DFT results

When Ga4N3P in P3m1 is calculated with PET-OMat-S (machine-learned potential), the energy of formation is -0.31 eV/atom. When Ti3Bi in P63/mmc is calculated with SCAN, the density of states within about 0.2 eV of the Fermi level is 1.401 states/eV per atom. We ran GFN1-xTB (tight binding) on Si1 Sn1 in R3m and found that its volume is 27.5 Å³/atom. We ran DFT (PBEsol) on GaAlN2 in Pmn21 (remark: without LO-TO splitting) and found that its top optical phonon is 714 cm-1.